Calculations on AlH₂(N(CH₃)₃)(a) → AlH(N(CH₃)₃)(a) + H(a) on iridium(111) with rev-vdW-DF2 yield a d(Al–H) at the transition state for the bond being cleaved of 2.83 Å, a transition-state imaginary-mode wavenumber with immobile slab atoms, sign dropped of 93 cm⁻¹, a net Bader charge of the adsorbate at the transition state of 1.71 e and a zero-point energy contribution to the forward activation barrier of -0.06 eV.
With r2SCAN+rVV10, we obtain for polar orthorhombic (Pca21) ZrO2 with Ti on 6.25% of the cation sites ((111) film at -1% biaxial strain, one quasi-random Zr30Ti2O64 cell, uniform polarization reversal with the polar and spacer layers swapping roles) (remark: this method missed its lab check; real films switch at far lower fields) an intrinsic E_c from the steepest slope of the path (forward) of 9.5 MV/cm and an intrinsic coercive field from the maximum slope of the switching path, backward of 9.5 MV/cm.